Calculated properties

When two-step molybdenum thermal ALD on a Mo(111) substrate with a MoO2(acac)2–SiH4 pulse sequence (doses: 10 Pa for 2 s then 100 Pa for 10 s, with 5 s purges, acac: acetylacetonate) is calculated with a mean-field microkinetic model on rev-vdW-DF2 (worse than guessing on published processes) (remark: this model missed its lab check; the precursor already loosens a ligand as it lands; the model has no sink for the precursor's carbon, so any that stays limits growth; no growth of Mo, with solid MoSi2 favoured; that may be false, as this functional puts deposition too far uphill), the net Mo gain per ALD cycle at a substrate temperature of 400 °C is 0.00 atoms/nm².
When the manganese-fluorine pair (Mn_Ga–F_N) in α-gallium nitride (charge -1, spin 5/2, about C1 symmetry, nucleus: Mn with 3 N at 2.04 to 2.09 Å and 1 F at 2.09 Å, part of the defect and with the most spin) is calculated with DD-PBE0 on HSE06 geometries (remark: transition-metal guests' couplings missed their lab check; the orbital term is left out, and may be large), the isotropic part of the manganese-55 hyperfine interaction is -87.0 MHz and the dipolar part T of the ⁵⁵Mn hyperfine interaction (A∥ = a_iso + 2T) is -2.97 MHz.
We ran r²SCAN on Ir on Hf's site in HfO2 in P42/nmc (remark: this charge state isn't settled) and found that its shortest Ir–O separation, defect charge +1 is 1.89 angstrom, its magnitude of the Ir displacement from its lattice site for defect charge +1 is 0.37 angstrom, its shortest Ir–O separation, defect charge 0 is 1.97 angstrom, its magnitude of the Ir displacement from its lattice site for defect charge 0 is 0.34 angstrom, its shortest Ir–O separation, defect charge -1 is 2.05 angstrom and its magnitude of the Ir displacement from its lattice site for defect charge -1 is 0.40 angstrom.
We ran r2SCAN + Kubo-Greenwood on PBEsol geometries on randomly placed Ti atoms on Si sites in TiSi in Pnma (6.2 per 100 lattice sites, or 12% of the Si sites, begun with parallel moments, atoms at rest, averaged over directions) (remark: may be somewhat high, as the method gives the perfect crystal a resistivity too; the host has few or slow carriers, so it may be off severalfold; some moments ended antiparallel, which may not be the lowest order; this functional tends to overestimate metals' moments; relaxed without spin) and found that its spin-up residual resistivity (spin parallel to the initial moments) is 320 uOhm cm and its spin-resolved residual resistivity for spin opposite to the starting magnetization is 350 uOhm cm.
We ran rev-vdW-DF2//r2SCAN+rVV10 on the reaction HBr(g) → Br(surface) + 1/2 H2(g) on Br-covered Si(111) at 7.8 Br atoms/nm², starting from the clean (2×2) reconstruction with adatoms and rest atoms (cell area 1.53 nm²) (remark: r2SCAN+rVV10 missed its lab check on metals; a rebuilt layer, which a real surface needn't reach) and found that its average reaction energy from zero to this coverage is -1.69 eV.
We ran r²SCAN on the vacancy-beryllium pair (Vac_O–Be_Ga) in β-gallium oxide (charge -1, at a 6-fold site of Ga and a 3-fold site of O, C1 but nearly Cs symmetry, atom: the defect's Be, with 3 O as neighbours) and found that its Einstein frequency along the stiffest axis (all other atoms fixed) is 784 cm-1, its ν̃_E (intermediate-stiffness axis, all other atoms fixed) is 756 cm-1 and its Einstein wavenumber along the softest principal axis (all other atoms fixed) is 414 cm-1.
When an adsorbed bismuth cluster of 6 atoms on clean GaAs(110) (lowest-lying isomer found, unreacted with the support) is calculated with HSE06+D3(BJ)//r2SCAN+rVV10 (remark: the same calculation in r2SCAN+rVV10 missed its lab check), the binding energy per atom relative to isolated adatoms (positive = bound) is 0.88 eV, the binding energy per atom relative to free atoms (positive = bound) is 2.90 eV and the ΔE of fission into supported clusters of size 4 and 2 is 1.15 eV.
When a loss peak (mostly the symmetric N-H stretch of NH2 bonded to Hf) in the infrared difference spectrum (after less before, reacting groups only, field normal to the surface, 20 cm-1 line width) of the step N-H* + N-Hf(NH2)3* → (N)2Hf(NH2)2* + NH3 (earlier: HfCl4 binds at N-H and loses Cl as HCl, then NH3 replaces the grafted group's Cl with NH2, releasing HCl (three times)) on NH2/H-terminated AlN(10-10) (one NH2 on each surface Al, one H on each surface N) (simulation cell of 0.9 nm²) is calculated with r2SCAN+rVV10 (remark: the product may have lower forms), the harmonic vibrational wavenumber ν̃ is 3492 cm-1.
When an N atom (in C8H23N4Ta; bonded to 2 C and Ta; accepting an H bond from O; one of 3 alike) of the adsorbed product of the step O-Ta(NMe2)4* + H → O-Ta(NMe2)3(NMeCH2)* + H2 (earlier: Ta(NMe2)5 binds at O-H and loses NMe2 as HNMe2) on α-cristobalite SiO2(101) with 4.9 single silanols per nm² (coverage 0.61 per nm²) is calculated with r2SCAN+rVV10 (remark: the product may have lower forms), the shortest N–C bond is 1.46 angstrom, the longest N–C bond is 1.47 angstrom, the internuclear distance of the nitrogen-tantalum bond is 2.06 angstrom, the H···A distance as acceptor A in O–H···A is 1.72 angstrom and the height above the topmost non-hydrogen atom of the adsorbate-free surface is 1.9 angstrom.
We ran HSE on the vanadium interstitial in germanium-I (at the measured lattice, charge +1, spin 2, about Td symmetry, nucleus: Ge with 4 Ge at 2.43 to 2.51 Å and 1 V at 2.57 Å, 2.57 Å from the atom with the most spin, mean of 4 alike) (remark: a mean over unlike nuclei or directions; the isotropic part lacks core polarization) and found that its smallest-magnitude principal value of the ⁷³Ge hyperfine tensor is 4.36 MHz, its ⁷³Ge hyperfine principal value A2 (ordered by magnitude) is 4.36 MHz and its principal component of A(⁷³Ge) with the largest absolute value is 4.93 MHz.
When the vacancy-yttrium pair (Vac_O–Y_Zr) in zirconium silicate (ZrSiO4) in No. 141 (minimum-energy configuration at every charge state) is calculated with HSE (remark: not checked against measurements), the charge-state +1 relaxation volume, Fermi level pinned to the valence band edge is 7.9 Å^3, the relaxation volume for q = +1, EF at the CBM is 12.4 Å^3, the change in formation energy per unit tensile biaxial strain in the (001) plane for charge state +1 with the Fermi level at the valence band maximum is -111 meV/%, the lowest slope of formation energy vs. tensile strain among defect orientations, uniaxial stress along [100], charge +1, Fermi level at the valence band maximum is -109 meV/% and the strain coefficient of the formation energy (tension positive) for uniaxial loading along [100] with free lateral relaxation, most positive over orientations, charge +1, Fermi level at EV is 3 meV/%.
We ran r2SCAN ΔSCF on r2SCAN+rVV10 geometries on a C atom (bonded to O and Mo, and to Pt of the surface; one of 3 alike) of intact adsorbed Mo(CO)6 on clean Pt(111) (adsorbed at a surface density of 0.94 × 10¹⁴ per cm²) (remark: its lab check passed, but had no case like this; at best metastable, as a reacted form is lower) and found that its binding energy of the C 1s photoemission line (zero at the Fermi level, calibrated using one measured line) is 285.95 eV.